At the DFT-r2SCAN level, tetragonal yttrium oxychloride (face: (0 0 1)) shows a mean surface energy of the equilibrium shape of 0.37 J/m², a share of the equilibrium shape on its main form of face of 68 %, a flatness of the equilibrium shape of 5.08, an elongation of the equilibrium shape of 1, a sphericity of the equilibrium shape of 0.62 and a formation energy of a 5 nm particle of -3.348 eV per atom.
According to r²SCAN+rVV10, Na$_2$BaSnTe$_4$ (I$\bar{4}$2m, No. 121) (face: (0 0 1)) has a mean surface energy of the equilibrium shape of 0.41 J/m², a share of the equilibrium shape on its main form of face of 33 %, a flatness of the equilibrium shape of 1.01, an elongation of the equilibrium shape of 1, a sphericity of the equilibrium shape of 0.94 and a formation energy of a 5 nm particle of -0.949 eV per atom.
At the DFT-r2SCAN level, PaSbO4 (C2/c) shows a mean surface energy of the equilibrium shape of 0.48 J/m², a share of the equilibrium shape on its main form of face of 52 %, a flatness of the equilibrium shape of 1.75, an elongation of the equilibrium shape of 1.04, a sphericity of the equilibrium shape of 0.78 and a formation energy of a 5 nm particle of -2.722 eV per atom.
At the DFT-r2SCAN level, lithium uranate (Cmce, No. 64) shows a mean surface energy of the equilibrium shape of 0.69 J/m², a share of the equilibrium shape on its main form of face of 50 %, a flatness of the equilibrium shape of 1.57, an elongation of the equilibrium shape of 1.08, a sphericity of the equilibrium shape of 0.87 and a formation energy of a 5 nm particle of -2.832 eV per atom.
At the DFT-r2SCAN level, ScIn(PO$_4$)$_2$ (I$\bar{4}$m2, No. 119) shows a mean surface energy of the equilibrium shape of 0.86 J/m², a share of the equilibrium shape on its main form of face of 63 %, a flatness of the equilibrium shape of 1, an elongation of the equilibrium shape of 1.72, a sphericity of the equilibrium shape of 0.85 and a formation energy of a 5 nm particle of -2.609 eV per atom.
According to DFT-r2SCAN, Hf3Si7 (Cmcm) has a mean surface energy of the equilibrium shape of 1.47 J/m², a share of the equilibrium shape on its main form of face of 27 %, a flatness of the equilibrium shape of 1.18, an elongation of the equilibrium shape of 1.08, a sphericity of the equilibrium shape of 0.92 and a formation energy of a 5 nm particle of -0.269 eV per atom.
According to DFT-r2SCAN, sellaite (magnesium fluoride) has a mean surface energy of the equilibrium shape of 0.85 J/m², a share of the equilibrium shape on its main form of face of 46 %, a flatness of the equilibrium shape of 1, an elongation of the equilibrium shape of 1.1, a sphericity of the equilibrium shape of 0.92 and a formation energy of a 5 nm particle of -3.760 eV per atom.
According to r²SCAN+rVV10, HgThTe$_4$ (P4/nbm, No. 125) (face: (0 0 1)) has a mean surface energy of the equilibrium shape of 0.21 J/m², a share of the equilibrium shape on its main form of face of 47 %, a flatness of the equilibrium shape of 1.67, an elongation of the equilibrium shape of 1, a sphericity of the equilibrium shape of 0.84 and a formation energy of a 5 nm particle of -0.573 eV per atom.
According to DFT-r2SCAN, cubic BaZrO3 (Pm-3m) has a mean surface energy of the equilibrium shape of 1.29 J/m², a share of the equilibrium shape on its main form of face of 51 %, a flatness of the equilibrium shape of 1, an elongation of the equilibrium shape of 1, a sphericity of the equilibrium shape of 0.94 and a formation energy of a 5 nm particle of -3.444 eV per atom.
According to DFT-r2SCAN, MgV$_2$B$_5$ (R$\bar{3}$m, No. 166) has a mean surface energy of the equilibrium shape of 1.67 J/m², a share of the equilibrium shape on its main form of face of 51 %, a flatness of the equilibrium shape of 2.37, an elongation of the equilibrium shape of 1, a sphericity of the equilibrium shape of 0.81 and a formation energy of a 5 nm particle of -0.459 eV per atom.
At the DFT-r2SCAN level, Rb2ZrO3 (Cmc21) shows a mean surface energy of the equilibrium shape of 0.47 J/m² and a flatness of the equilibrium shape of 1.
At the DFT-r2SCAN level, Li2MgTi2N4 (R-3m) shows a mean surface energy of the equilibrium shape of 0.63 J/m², a share of the equilibrium shape on its main form of face of 58 %, a flatness of the equilibrium shape of 3.28, an elongation of the equilibrium shape of 1, a sphericity of the equilibrium shape of 0.68 and a formation energy of a 5 nm particle of -1.313 eV per atom.
According to DFT-PBEsol, BaHfN2 (P4/nmm) has a mean surface energy of the equilibrium shape of 0.90 J/m², a share of the equilibrium shape on its main form of face of 45 %, a flatness of the equilibrium shape of 1.83, an elongation of the equilibrium shape of 1, a sphericity of the equilibrium shape of 0.84 and a formation energy of a 5 nm particle of -1.301 eV per atom.
At the DFT-r2SCAN level, HgTh2N2 (I4/mmm) shows a mean surface energy of the equilibrium shape of 0.91 J/m², a flatness of the equilibrium shape of 1.56, an elongation of the equilibrium shape of 1 and a formation energy of a 5 nm particle of -1.341 eV per atom.
According to DFT-r2SCAN, CaRhF$_5$ (C2/c, No. 15) has a mean surface energy of the equilibrium shape of 0.65 J/m², a flatness of the equilibrium shape of 1.29, an elongation of the equilibrium shape of 1.26 and a formation energy of a 5 nm particle of -2.732 eV per atom.